{"formula": "Al3N8Ta3", "sg": "Pm", "xc": "DFT (PBEsol)", "electron effective mass [m_e]": 0.95}
{"formula": "Ge2SbBiS5", "sg": "P3m1", "xc": "rev-vdW-DF2", "ρ [g/cm^3]": 5.130, "mean nearest-neighbor separation [Å]": 2.710, "lattice parameter a [Å]": 3.909, "cell length c [Å]": 15.57, "⟨d⟩ from the Bi site to its 6 NNs [Å]": 2.846}
{"formula": "KLaHf2O6", "sg": "Fm-3m", "case": "at 6 GPa", "xc": "DFT (PBE)", "V/N [A^3/atom]": 13.6}
{"formula": "ordered PdSi0.25Ge0.75", "sg": "P21/m", "case": "at 6 GPa", "xc": "DFT (r2SCAN)", "electronic DOS in a window of about ±0.4 eV centered on the Fermi energy [states/eV per atom]": 0.256}